DFT results

Calculations on Fe3Co3Pd2 (space group Fmmm) with HSE06 hybrid DFT yield a calculated band gap of 0.00 eV.
With PET-OMat-S (machine-learned potential), we obtain for WPt3 (space group P63/mmc) a formation energy of -0.21 eV per atom.
With MACE-MPA-0 (machine-learned potential), we obtain for Sr2Fe4GeP3 (space group Amm2) a volume of 16.9 Å³ per atom.
Calculations on GeC (space group R3m) with HSE06 hybrid DFT yield a calculated smallest direct gap of 4.298 eV.
With HSE06+D3, we obtain for C2Cl6Zn (space group P2_1/c) (at 2 GPa) a lattice constant a of 5.404 Å, a lattice constant b of 8.622 Å, a lattice constant c of 9.975 Å, a density of 2.504 g/cm³, a mean distance to the nearest neighbour of 1.784 Å and a mean distance from the Cl site to its first shell of neighbours of 1.764 Å.
Calculations on BaCaCdSb2 (space group Cmc2_1) (uniaxial [100] strain of +3%, laterally clamped) with DFT (PBEsol) yield an energy relative to the unstrained cell of 7.163 meV/atom and a uniaxial stress, positive in tension of 2.350 GPa.
Calculations on Ni5Cu (space group P-6m2) (+0.75% biaxial strain in the (0001) plane) with HSE06 hybrid DFT yield a calculated band gap of 0.00 eV.
With r2SCAN meta-GGA, we obtain for BaLi4Sb2 (space group R-3m) a median energy of the optical transitions of 3.711 eV.
Calculations on Co4N (space group Pm-3m) (+0.75% biaxial strain in the (001) plane) with DFT (PBEsol) yield a calculated band gap of 0.00 eV.
Calculations on NbW5Mo6 (space group Immm) with HSE06 hybrid DFT (remark: doubtful: it includes the strain energy of another functional's geometry) yield a formation energy of -0.05 eV per atom.
With r2SCAN meta-GGA, we obtain for Mn4HgGaC2 (space group P-6m2) a volume of 12.2 Å³ per atom.
Calculations on PbMnC2O6 (space group R-3m) with DFT (PBEsol) yield a volume of 12.0 Å³ per atom.
Calculations on Cs3SO4H (space group P-43m) (-1% strain applied along the [111] axis) with HSE06 hybrid DFT yield an electron effective mass of 0.54 electron masses.
With DFT (PBEsol), we obtain for Cu2ZnSnS4 (space group Fmm2) an energy relative to the I-4 order of 2.609 meV/atom.
With r2SCAN meta-GGA, we obtain for BaNb2O6 (space group Pmma) (remark: doubtful) a hole mass (harmonic mean over directions) of 2.117 m_e.
Calculations on CsLaSeTe (space group R3m) with DFT (PBEsol) yield an elastic constant C13 of 20.25 GPa, an elastic constant C33 of 51.75 GPa, an elastic constant C44 of 18.62 GPa, a Poisson's ratio (Hill average) of 0.269, a longitudinal speed of sound in a polycrystal of 3.177 km/s and a transverse speed of sound in a polycrystal of 1.786 km/s.